Simulation summary

r²SCAN+rVV10 run on Fr₂LiCmBr₆ (Fm3̄m) finished: mean net atomic charge of Fr from Bader analysis = 0.87 e, mean net atomic charge of Li from Bader analysis = 0.91 e, Bader partial charge averaged over Cm sites = 1.92 e, mean net atomic charge of Br from Bader analysis = -0.76 e
DFT-r2SCAN run on Ta₂Nb₃W (Cmmm) finished: mean net atomic charge of Ta from Bader analysis = -0.04 e, mean net atomic charge of Nb from Bader analysis = 0.31 e, mean net atomic charge of W from Bader analysis = -0.85 e
DFT-r2SCAN run on LuRhZn₄ (F4̄3m) finished: mean net atomic charge of Lu from Bader analysis = 1.60 e, mean net atomic charge of Rh from Bader analysis = -0.92 e, mean net atomic charge of Zn from Bader analysis = -0.17 e
DFT-r2SCAN run on LaScMg₄ (Cm) finished: mean net atomic charge of La from Bader analysis = 0.15 e, mean net atomic charge of Sc from Bader analysis = 0.46 e
r²SCAN+rVV10 run on SrHfBi₂ (R3̄m) finished: mean net atomic charge of Sr from Bader analysis = 1.36 e, mean net atomic charge of Hf from Bader analysis = 1.57 e, mean net atomic charge of Bi from Bader analysis = -1.47 e
r²SCAN+rVV10 run on FrCl₄ (P2₁/c) finished: mean net atomic charge of Fr from Bader analysis = 0.90 e, mean net atomic charge of Cl from Bader analysis = -0.22 e
r²SCAN+rVV10 run on KY₂CuBr₈ (P1̄) finished: mean net atomic charge of K from Bader analysis = 0.83 e, mean net atomic charge of Y from Bader analysis = 2.09 e, mean net atomic charge of Cu from Bader analysis = 0.53 e, mean net atomic charge of Br from Bader analysis = -0.69 e
DFT-r2SCAN run on Y₃Co₃Si₇ (Amm2) finished: mean net atomic charge of Y from Bader analysis = 1.70 e, mean net atomic charge of Co from Bader analysis = -1.09 e, mean net atomic charge of Si from Bader analysis = -0.26 e
DFT-r2SCAN run on Ca₂MgUS₆ (P2₁/c) finished: mean net atomic charge of Ca from Bader analysis = 1.55 e, mean net atomic charge of Mg from Bader analysis = 1.70 e, mean net atomic charge of U from Bader analysis = 2.19 e, mean net atomic charge of S from Bader analysis = -1.17 e
r²SCAN+U run on NaCrVF₆ (P3̄1c) finished: mean net atomic charge of Na from Bader analysis = 0.92 e, mean net atomic charge of Cr from Bader analysis = 2.04 e, mean net atomic charge of V from Bader analysis = 1.63 e, mean net atomic charge of F from Bader analysis = -0.76 e
r²SCAN+rVV10 run on TlI₂Br₆ (C2/c) finished: mean net atomic charge of Tl from Bader analysis = 1.13 e, mean net atomic charge of I from Bader analysis = 0.40 e, mean net atomic charge of Br from Bader analysis = -0.32 e
DFT-r2SCAN run on Zr₃Ti₂Al₃ (P6₃/mcm) finished: mean net atomic charge of Zr from Bader analysis = 0.89 e, mean net atomic charge of Ti from Bader analysis = 0.83 e, mean net atomic charge of Al from Bader analysis = -1.45 e
DFT-r2SCAN run on CaSc₃Fe (Pm3̄m) finished: mean net atomic charge of Ca from Bader analysis = 1.13 e, mean net atomic charge of Sc from Bader analysis = 0.92 e, mean net atomic charge of Fe from Bader analysis = -3.89 e
DFT-r2SCAN run on Sc2Zr2Ir3 (R-3m) finished: mean net atomic charge of Sc from Bader analysis = 1.56 e, mean net atomic charge of Zr from Bader analysis = 1.71 e, mean net atomic charge of Ir from Bader analysis = -2.18 e
r²SCAN+rVV10 run on C₅H₂₂B₁₁NSn (P1̄) finished: mean net atomic charge of N from Bader analysis = -1.51 e, mean net atomic charge of H from Bader analysis = -0.25 e, mean net atomic charge of Sn from Bader analysis = 1.14 e, mean net atomic charge of B from Bader analysis = 0.48 e, mean net atomic charge of C from Bader analysis = 0.10 e
DFT-r2SCAN run on Ti4Co3 (R-3) finished: mean net atomic charge of Ti from Bader analysis = 1.10 e, mean net atomic charge of Co from Bader analysis = -1.46 e
DFT-r2SCAN run on Ti₃Fe₂Pd₂As₄ (Pm) finished: mean net atomic charge of Ti from Bader analysis = 1.44 e, mean net atomic charge of Fe from Bader analysis = 0.16 e, mean net atomic charge of Pd from Bader analysis = -0.47 e, mean net atomic charge of As from Bader analysis = -0.93 e
r²SCAN+rVV10 run on C₇H₁₃N₃O₅ (P2₁) finished: mean net atomic charge of C from Bader analysis = 0.56 e, mean net atomic charge of H from Bader analysis = 0.19 e, mean net atomic charge of O from Bader analysis = -1.16 e, mean net atomic charge of N from Bader analysis = -0.17 e
DFT-r2SCAN run on Rb₃TlOs₂O₈ (P3̄m1) finished: mean net atomic charge of Rb from Bader analysis = 0.88 e, mean net atomic charge of Tl from Bader analysis = 0.84 e, mean net atomic charge of Os from Bader analysis = 2.29 e, mean net atomic charge of O from Bader analysis = -1.01 e
r²SCAN+U run on lithium iron(II) phosphate (Pnma) finished: mean net atomic charge of Li from Bader analysis = 0.91 e, mean net atomic charge of Fe from Bader analysis = 1.54 e, mean net atomic charge of P from Bader analysis = 3.86 e, mean net atomic charge of O from Bader analysis = -1.58 e
DFT-r2SCAN run on NaLuPd₆O₈ (Pm3̄) finished: mean net atomic charge of Na from Bader analysis = 0.89 e, mean net atomic charge of Lu from Bader analysis = 2.21 e, mean net atomic charge of Pd from Bader analysis = 0.84 e, mean net atomic charge of O from Bader analysis = -1.02 e
r²SCAN+rVV10 run on RbLiUS3 (Cmcm) finished: mean net atomic charge of Rb from Bader analysis = 0.83 e, mean net atomic charge of Li from Bader analysis = 0.87 e, mean net atomic charge of U from Bader analysis = 2.11 e, mean net atomic charge of S from Bader analysis = -1.27 e
DFT-r2SCAN run on Zr2Pt3Si4 (Cmce) finished: mean net atomic charge of Zr from Bader analysis = 1.52 e, mean net atomic charge of Pt from Bader analysis = -1.68 e, mean net atomic charge of Si from Bader analysis = 0.50 e
DFT-r2SCAN run on Mo₆Fe₃PtN₂ (P2₁) finished: mean net atomic charge of Mo from Bader analysis = 0.73 e, mean net atomic charge of Fe from Bader analysis = 0.01 e, mean net atomic charge of Pt from Bader analysis = -1.36 e, mean net atomic charge of N from Bader analysis = -1.54 e